First-principles data

We ran r2SCAN ΔSCF on r2SCAN+rVV10 geometries on an In atom (bonded to 3 Cl, and to 3 O of the surface) of intact adsorbed InCl3 on pristine α-Al2O3(0001) (coverage = 0.73/nm2) (remark: not checked against measurements) and found that its XPS chemical shift of In 3d5/2 vs. In bonded to 3 Cl in InCl3(g) is -2.06 eV, its In 3d5/2 CLS in the initial-state approximation, relative to In bonded to 3 Cl in an isolated InCl3 molecule is -0.90 eV and its In 3d5/2 BE shift due to final-state effects, referenced to In with 3 bonded Cl neighbors in InCl3 vapor is -1.16 eV.
We ran PBEsol on rescaled r2SCAN geometries on N trapped at a vacancy of Mo in MoP [P-6m2] (N next to 3 P and 1 Mo) (remark: not checked against measurements) and found that its vacancy trapping energy of interstitial nitrogen neglecting zero-point energy (positive when trapping is favorable) is 1.26 eV and its N–vacancy binding energy (relative to interstitial N, positive for attraction, with r2SCAN ZPE correction) is 1.29 eV.
We ran ωB97M-V/SMD//B3LYP-D4 with no outer waters on aqueous-phase [Cd(C2H3O2)(OH)(H2O)3] (distorted trigonal bipyramidal, singlet, ligand bound by 1 carboxyl O; ligand, in any protonation state: acetate) and found that its ε_HOMO is -10.086 eV, its E_LUMO (possibly a diffuse state) is 0.488 eV, its implicit solvation energy is -143.0 kJ mol⁻¹ and its molecular dipole moment is 8.07 D.
We ran HISS on interstitial O near the interface of orthorhombic HfO2(100) on amorphous SiO2 (1.2 Å into the amorphous SiO2 from interface 1, bonded to 2 O at charge +2, bonded to 1 Hf + 1 Si at charge -2) (remark: one site in one model; not converged with the cell's size; the same calculation in HSE06 missed its lab check) and found that its effective correlation energy U for defect charge q = -1 is -0.33 eV.
We ran r2SCAN on an O atom (neighbours Zn at 1.90 Å (which has 3 O), Zn at 1.97 Å (4 O), Zn at 2.04 Å (5 O), In at 2.48 Å (5 O); 2.96 Å from the defect) at interstitial H (charge -1; as H on metal; nearest metals Zn at 1.7 Å, In at 1.9 Å, Zn at 2.2 Å, Zn at 3.3 Å and Zn at 3.3 Å) in amorphous mixed oxide of indium, gallium and zinc in the atomic proportions 5:1:6 (remark: such values missed their lab check; a learned potential made the glass; usually not the lowest form at this charge) and found that its oxygen-17 quadrupolar coupling C_Q is -1.81 MHz and its EFG asymmetry parameter η is 0.66.
We ran LAK on r2SCAN geometries on an O atom (bonded to 2 In, 1 Ga and 1 Zn; 2.57 Å from the defect) at an O vacancy with one H 2.7 Å away (charge -1; as H on metal; the missing O was bonded to 1 In and 2 Zn; the metals nearest to the vacant site are Zn at 1.2 Å, Zn at 1.8 Å, In at 2.3 Å, Ga at 2.9 Å and Ga at 2.9 Å) in a-InGaZnO4 (remark: such values missed their lab check; a learned potential made the glass; metals trap two of the electrons, and in HSE06 such forms are almost never as stable as charge +1) and found that its oxygen-17 quadrupolar coupling C_Q is -2.42 MHz.
We ran optB88-vdW//rev-vdW-DF2 on H/Rh(100) adlayer system with atomic H (1.16 nm² surface supercell) and found that its integral formation energy per adsorbate at 0.9 nm⁻², referred to gaseous H2 is -0.48 eV, its integral formation energy per adsorbate at 2.6 nm⁻², referred to gaseous H2 is -0.48 eV, its integral formation energy per adsorbate at 5.2 nm⁻², referred to gaseous H2 is -0.48 eV, its integral formation energy per adsorbate at 7.7 nm⁻², referred to gaseous H2 is -0.46 eV, its integral formation energy per adsorbate at 10.3 nm⁻², referred to gaseous H2 is -0.44 eV and its integral formation energy per adsorbate at 13.8 nm⁻², referred to gaseous H2 is -0.45 eV.
When the reaction MoF6* → MoF5* + F* on Mo(321) precovered with 10.8 O per nm² (1.11 nm² cell) is calculated with harmonic transition-state theory on rev-vdW-DF2 (remark: this method missed its lab check on clean surfaces' barriers; the layer rearranges into a higher form than its reference, and a lower one may exist; it may split as it lands; may be too fast, as any rise to the separated fragments isn't counted; further bonds break past the saddle), the log10(kf/s⁻¹) at 200 °C is 9.4, the log10(kf/s⁻¹) at 300 °C is 9.9 and the log10(kf/s⁻¹) at 400 °C is 10.3.